DFT results

Within DFT-r2SCAN, Ag2O3 in Fdd2 is found to have an electron Fröhlich coupling constant of 0.156, an electron-polaron binding energy Eb of 9.8 meV, an electron polaron effective mass of 0.94 m_0 and a mean longitudinal optical phonon energy of 62 meV.
YMoB4 in Pbam, no. 55 was studied in DFT-r2SCAN, where its electron Fröhlich coupling constant equals 0.079, its electron-polaron binding energy Eb equals 2.5 meV, its electron polaron effective mass equals 0.48 m_0 and its mean longitudinal optical phonon energy equals 31 meV.
Within DFT-r2SCAN, langasite-type BNGS is found to have an electron Fröhlich coupling constant of 4.41, an electron-polaron binding energy Eb of 268 meV, a hole Fröhlich parameter αh of 8.64 and a mean longitudinal optical phonon energy of 57 meV.
Within DFT-r2SCAN, Na5Er4Si4O16F in I-4, no. 82 is found to have an electron Fröhlich coupling constant of 2.80, an electron-polaron binding energy Eb of 167 meV, an electron polaron effective mass of 0.88 m_0, a hole Fröhlich parameter αh of 10.4 and a mean longitudinal optical phonon energy of 58 meV.